First-principles data

Within PBEsol (partly with r2SCAN force constants) + T-matrix, In on C's site in 4H-SiC (P63mc) (4H polytype, hexagonal (h) C site, charge -1) (remark: not checked against measurements; the defect's scattering is probably a little low; a weak resonance can come from the cell's size; from a small supercell, whose images affect the defect strongly) is found to have a resonant phonon-scattering frequency of 3.4 THz.